* Cu1 Ga1 Rh1 Ti1 in F4̄3m: r2SCAN theoretical bandgap 0.00 eV